First-principles data

Within PBE+D3(BJ), a sheet of YCl (R-3m) (1 layer) is found to have a mean distance to the nearest neighbour of 2.766 Å, a height between the outermost atoms of 6.370 Å and a lattice constant a of 3.681 Å.
Within r²SCAN, a (100)-oriented YRh2Si2 surface (I4/mmm) (slab thickness = 6.0 Å) is found to have a mean distance to the nearest neighbour of 2.489 Å, a distance between the film's outermost nuclei of 4.152 Å and a shortest distance between two atoms of 2.335 Å.
Within PBEsol, a (010)-oriented ordered In0.5Ga0.25Al0.25P surface (Cm) (slab thickness = 4.0 Å) is found to have a mean distance to the nearest neighbour of 2.345 Å, a distance between the film's outermost nuclei of 2.642 Å and a shortest distance between two atoms of 2.291 Å.
Within PBEsol, a (10-10)-oriented hcp elemental cadmium surface (P63/mmc) (slab thickness = 12.7 Å) is found to have a mean distance to the nearest neighbour of 2.926 Å, a distance between the film's outermost nuclei of 10.57 Å and a shortest distance between two atoms of 2.926 Å.
a (100)-oriented PbSn surface (Pmma) (slab thickness = 4.7 Å) was studied in PBEsol, where its mean distance to the nearest neighbour equals 3.197 Å, its distance between the film's outermost nuclei equals 3.163 Å and its shortest distance between two atoms equals 3.163 Å.
The (100) surface of W2MoGe2Si4 (Fmm2) (6.9 Å film) was studied in r²SCAN, where its mean distance to the nearest neighbour equals 2.541 Å, its distance between the film's outermost nuclei equals 4.964 Å and its shortest distance between two atoms equals 2.498 Å.
Within PBEsol, a (11-20) slab of MgSnN2 (magnesium tin nitride) (R3m) (slab thickness = 5.1 Å) is found to have a mean distance to the nearest neighbour of 1.992 Å, a distance between the film's outermost nuclei of 3.539 Å and a shortest distance between two atoms of 1.936 Å.
Within PBE, a (0001)-oriented corundum-type diindium trioxide surface (slab thickness = 7.4 Å) is found to have a mean distance to the nearest neighbour of 2.090 Å, a distance between the film's outermost nuclei of 4.971 Å and a shortest distance between two atoms of 2.011 Å.